1. atomic H adsorbed on bare monoclinic ZrO2(-111), 0.75 adsorbates per nm²: r2SCAN+rVV10 (remark: a self-trapped state could be lower; the gap nearly closes, so it's sensitive to the cell and method) E_def(surface) 1.36 eV, interaction energy of the deformed adsorbate and surface -2.69 eV, nonlocal vdW term of the adsorption energy -0.03 eV, ZPE change on adsorption 0.30 eV, highest-frequency harmonic mode of the adsorbate 3695 cm⁻¹
2. atomic H adsorbed on fluorinated α-Al2O3(0001), with 15.3 bridging F per nm², coverage 0.73 per nm²: r2SCAN+rVV10 E_def(surface) 0.00 eV, interaction energy of the deformed adsorbate and surface -0.04 eV, nonlocal vdW term of the adsorption energy -0.03 eV, ZPE change on adsorption 0.02 eV, highest-frequency harmonic mode of the adsorbate 187 cm⁻¹
3. HNMe2 adsorbed on Ir(111), with a quarter layer of O in fcc hollows (2×2), non-dissociative adsorption, θ = 0.98 nm⁻²: r2SCAN+rVV10 E_def(surface) 0.18 eV, E(adsorbate in adsorbed geometry) − E(relaxed free adsorbate) 0.08 eV, interaction energy of the deformed adsorbate and surface -2.10 eV, nonlocal vdW term of the adsorption energy -0.45 eV
4. InMe3 adsorbed on Si(111), with one Cl on each top Si atom, non-dissociative adsorption, θ = 0.87 nm⁻²: r2SCAN+rVV10 (remark: at best metastable, as a reacted form is lower in r2SCAN+rVV10) E_def(surface) 0.00 eV, E(adsorbate in adsorbed geometry) − E(relaxed free adsorbate) 0.01 eV, interaction energy of the deformed adsorbate and surface -0.46 eV, nonlocal vdW term of the adsorption energy -0.28 eV
5. EtNH2 adsorbed on bare NiAl(110), non-dissociative adsorption, θ = 1.08 nm⁻²: r2SCAN+rVV10 E_def(surface) 0.09 eV, E(adsorbate in adsorbed geometry) − E(relaxed free adsorbate) 0.02 eV, interaction energy of the deformed adsorbate and surface -1.33 eV, nonlocal vdW term of the adsorption energy -0.24 eV
6. TiCl4/AlN(10-10)-(NH2,H) with one NH2 on every top Al and one H on every top N, non-dissociative adsorption, θ = 1.08 nm⁻²: r2SCAN+rVV10 E_def(surface) 1.17 eV, E(adsorbate in adsorbed geometry) − E(relaxed free adsorbate) 1.31 eV, interaction energy of the deformed adsorbate and surface -4.19 eV, nonlocal vdW term of the adsorption energy -0.49 eV, ZPE change on adsorption 0.02 eV, highest-frequency harmonic mode of the adsorbate 412 cm⁻¹
7. SiMe3F adsorbed on Si0.5Ge0.5(100)-(2×1), with one H on each dimer atom, non-dissociative adsorption, θ = 0.82 nm⁻²: r2SCAN+rVV10 (remark: one random arrangement of the alloy) E_def(surface) 0.01 eV, E(adsorbate in adsorbed geometry) − E(relaxed free adsorbate) 0.01 eV, interaction energy of the deformed adsorbate and surface -0.36 eV, nonlocal vdW term of the adsorption energy -0.26 eV
8. C2H4 on the bare molybdenum (110) surface, non-dissociative adsorption, θ = 0.89 nm⁻²: r2SCAN+rVV10 (remark: at best metastable, as a reacted form is lower in r2SCAN+rVV10) E_def(surface) 0.14 eV, E(adsorbate in adsorbed geometry) − E(relaxed free adsorbate) 2.24 eV, interaction energy of the deformed adsorbate and surface -4.42 eV, nonlocal vdW term of the adsorption energy -0.31 eV, ZPE change on adsorption -0.03 eV, highest-frequency harmonic mode of the adsorbate 3071 cm⁻¹